Compound  System  Theory  Remark  Result
an O vacancy with added H and F near the interface of amorphous Al2O3 on amorphous InGaZn4O7  0.2 Å into the amorphous Al2O3 from interface 1  hybrid DFT (HSE06)  one site in one model; this method missed its lab check  1H isotropic hyperfine interaction at the main spin-bearing atom, charge state +1 940.7 MHz
interstitial H near the interface of SiO2 on Si(001) under 1.5% biaxial compression  5.7 Å into the amorphous SiO2 from interface 1, bonded to 1 O at charge +1, bonded to 1 Si at charge -1  hybrid DFT (HSE06)  one site in one model; this method missed its lab check  1H isotropic hyperfine interaction at the main spin-bearing atom, charge state 0 1467.6 MHz
interstitial H near the interface of amorphous HfO2 on amorphous InGaZn4O7  6.4 Å into the amorphous InGaZn4O7 from interface 2, bonded to 1 O at charge +1, bonded to 1 Ga at charge -1  hybrid DFT (HSE06)  one site in one model; this method missed its lab check  1H isotropic hyperfine interaction at the main spin-bearing atom, charge state 0 1120.2 MHz
an O vacancy with added H near the interface of amorphous HfO2 on amorphous InGaZnO4  5.7 Å into the amorphous HfO2 from interface 1  hybrid DFT (HSE06)  one site in one model; this method missed its lab check  1H isotropic hyperfine interaction at the main spin-bearing atom, charge state +2 764.9 MHz
interstitial H near the interface of amorphous HfO2 on amorphous In2O3  0.5 Å into the amorphous HfO2 from interface 2, bonded to 1 O at charge +1, bonded to 2 In at charge -1  hybrid DFT (HSE06)  one site in one model; this method missed its lab check  1H isotropic hyperfine interaction at the main spin-bearing atom, charge state 0 982.5 MHz
interstitial H near the interface of amorphous Al2O3 on amorphous InGa3Zn2O8  2.4 Å into the amorphous Al2O3 from interface 2, bonded to 1 O at charge +1, bonded to 2 Al at charge -1  hybrid DFT (HSE06)  one site in one model; this method missed its lab check  1H isotropic hyperfine interaction at the main spin-bearing atom, charge state 0 1037.6 MHz
interstitial H near the interface of amorphous Al2O3 on amorphous InGaZnO4  0.5 Å into the amorphous InGaZnO4 from interface 1, bonded to 1 O at charge +1, bonded to 1 Ga + 1 Zn at charge -1  hybrid DFT (HSE06)  one site in one model; this method missed its lab check  1H isotropic hyperfine interaction at the main spin-bearing atom, charge state 0 1367.5 MHz
interstitial H near the interface of amorphous HfO2 on amorphous In3GaZn2O8  0.1 Å into the amorphous HfO2 from interface 2, bonded to 1 O at charge +1, bonded to 1 Hf + 1 In at charge -1  hybrid DFT (HSE06)  one site in one model; this method missed its lab check  1H isotropic hyperfine interaction at the main spin-bearing atom, charge state 0 1261.2 MHz
interstitial H near the interface of h-BN on monolayer MoS2  3.6 Å into the h-BN from interface 2, bonded to 1 N at charge +1, bonded to 2 B at charge -1  HSE06+D3(BJ)  one site in one model; this method missed its lab check  1H isotropic hyperfine interaction at the main spin-bearing atom, charge state 0 989.6 MHz